First-principles data

- CdHgZn6Se8 [#111], Sb_Zn (site 1 of 3), doped with 16.7% antimony: PBEsol (remark: doubtful: the moment doesn't fit the electron count, so bands are partly filled on this k-mesh) net spin moment of the cell 0.749 μB, largest spin moment on one atom 0.210 μB
- Sr2YSbO6(11-20) [#148], 8.8-Å-thick slab: HSE06 electron affinity 2.6 eV
- wurtzite cadmium selenide [#186], Cr_Cd, 1-in-18 replacement: r²SCAN substitution energy 1.0 eV
- Sc2PdAg [#123], neutral Sc_Ag, 32-atom supercell, referenced to the pure elements: r²SCAN defect formation energy 1.2 eV
- Pb3Zn2S5 [#8], Sb_S (site 3 of 5), 1-in-15 replacement: r²SCAN (remark: doubtful: the moment doesn't fit the electron count, so bands are partly filled on this k-mesh) net spin moment of the cell 0.556 μB, largest spin moment on one atom 0.115 μB
- CsRbAg2ZrTe4 [#3], P_Te (site 1 of 2), 1-in-16 replacement: HSE06 lattice constant a 6.612 Å, lattice constant b 6.589 Å, lattice constant c 8.226 Å, mean distance from the doped site to its 3 nearest neighbours 2.516 Å, change in volume per atom -1.161 %
- K2SrThS4 [#10]: B3PW91 calculated widest gap near the Fermi level 3.687 eV, calculated gap between filled and empty levels 3.687 eV
- CuAgMnSiS4 [#82]: SCAN net moment 0.6 μB per atom
- TiVRuSn [F-43m], (110) surface, 11.1 Å film: r²SCAN density of states within about 0.2 eV of the Fermi level 0.360 states/eV per atom, spin polarisation near the Fermi level 80.15 %, largest spin moment on one atom 2.625 μB
- TiNbMo4 [Cmmm], (100) surface, 8.9 Å film: HSE06 (remark: doubtful: it includes the strain energy of another functional's geometry) surface energy 2.9 J/m²
- Hf2TiN2O3 [#38], neutral V_Hf (site 1 of 3), 48-atom supercell, referenced to the pure elements: HSE06 (remark: doubtful: two programs disagree under PBEsol) defect formation energy 13.2 eV
- Ba7Sb4O [#12]: HSE06 lattice constant a 18.20 Å, lattice constant b 5.762 Å, lattice constant c 12.52 Å, density 4.726 g/cm³, mean distance to the nearest neighbour 3.110 Å, β of the conventional cell 128.4 °
- In5NP4 [I-4], neutral In vacancy (next to 1 N), 30-atom cell: N12 (remark: doubtful: the cells may be in different spin or electronic states, so their differences needn't come from the stated change) calculated widest gap near the Fermi level 0.407 eV
- Ca5Pt2(001) [#15], 7.5-Å-thick slab: PBEsol density of states within about 0.2 eV of the Fermi level 0.534 states/eV per atom
- Ti4VC2N3 [#160], O_N (site 3 of 3), 1-in-12 replacement: LDA (remark: doubtful: it includes the strain energy of another functional's geometry) substitution energy -1.8 eV
- LiAg3Ru2O6 [#12]: HSE12 net moment 0.3 μB per atom
- Ta4AlC3 MAX phase, Cl_C (site 1 of 2), doped with 16.7% chlorine: r²SCAN (remark: doubtful: a label or description may not fit the structure that was computed) mean distance from the doped site to its 6 nearest neighbours 2.876 Å
- CsCl-type MnPd, Li_Pd, 1-in-16 replacement: r²SCAN density of states within about 0.4 eV of the Fermi level 0.483 states/eV per atom, net spin moment of the cell 0.000 μB, largest spin moment on one atom 4.295 μB
- CoGa2Al6 [Immm], (110) surface, 13.5 Å film: PBEsol surface energy 1.0 J/m²
- In3Ga4P3As4 [Cm], Si substituting for P (site 2 of 3), 1 in 9: SG4 (remark: doubtful) substitution energy 1.6 eV
- Mo3ReS7Te [#6]: r2SCAN+D3(BJ) density of states within about 0.4 eV of the Fermi level 0.262 states/eV per atom, spin polarisation near the Fermi level 11.18 %, largest spin moment on one atom 0.399 μB
- beta-mercuric sulfide [#216], Ga_Hg, 1-in-27 replacement: PET-OMat-S (machine-learned potential) substitution energy -1.4 eV
- MoPt3Cu2(101) [#123], 10.7-Å-thick slab: vdW-DF density of states within about 0.2 eV of the Fermi level 0.674 states/eV per atom
- LaGe3 [#166]: r²SCAN density of states within about 0.4 eV of the Fermi level 0.455 states/eV per atom
- Ti5CrC2N4 [#1], neutral H_i, simulation box of 24 atoms: LDA density of states within about 0.4 eV of the Fermi level 0.487 states/eV per atom, net spin moment of the cell 0.000 μB, largest spin moment on one atom 0.000 μB
- NbCo2 [#227], Mn_Nb, 1-in-8 replacement: r²SCAN density of states within about 0.4 eV of the Fermi level 1.028 states/eV per atom, spin polarisation near the Fermi level -14.36 %, net spin moment of the cell 29.45 μB, largest spin moment on one atom 3.663 μB
- HfSi, (001) film, about 8 Å thick, with Zr for the outermost Hf: PBEsol mean distance to the nearest neighbour 2.539 Å, height between the outermost atoms 6.745 Å, distance from a replaced site to the nearest atom of the rest of the film 2.617 Å
- GaBP2 [#156]: PET-OMat-S+D3(BJ) (machine-learned potential) energy of formation -0.2 eV per atom
- BiSF [#156]: r2SCAN+D3(BJ) (remark: doubtful) lattice constant c 4.332 Å, mean spacing of the layers 4.332 Å
- Fe2Ga2S5 [#194], nanosheet, 1 ML: r2SCAN+rVV10 (remark: not the ground state) spin polarisation near the Fermi level -99.96 %, largest spin moment on one atom 3.576 μB
- europium(II) hydride(010) [#62], 5.4-Å-thick slab: PBEsol largest spin moment on one atom 6.651 μB
- manganese disilicide(001) [#139], 7.3-Å-thick slab: BLYP+SOC density of states within about 0.2 eV of the Fermi level 0.821 states/eV per atom, largest spin moment on one atom 0.116 μB, largest orbital moment on one atom, in size 0.003 μB